Computed values

cubic aluminum arsenide (AlAs) [F4̄3m], knocked-on aluminum atom, bonded to 4 As, 144-atom cell at 0 K, kicked along [0.27 -0.77 1], 48° from pointing at a bonded neighbour, on a line that passes 1.0 Å from the Al atom 3.9 Å ahead, one trajectory after a recoil of 10.9 eV
functional: DFT (r2SCAN)
remark: not checked against measurements
potential energy over the perfect crystal's (at the trajectory's highest frame): 9.36 eV